We ran PBEsol on a neutral O vacancy defect (site 1 of 2) in rhombohedral ZnAl<sub>2</sub>SnO<sub>6</sub> [R3] (40 atoms per supercell) and found that its calculated widest gap in the density of states around E<sub>F</sub> is 1.816 eV and its calculated ε(lowest unoccupied) − ε(highest occupied) is 1.816 eV.
We ran SCAN on cubic Fr<sub>2</sub>AgAsBr<sub>6</sub> [Fm-3m] and found that its calculated widest gap in the density of states around E<sub>F</sub> is 1.001 eV and its calculated ε(lowest unoccupied) − ε(highest occupied) is 1.001 eV.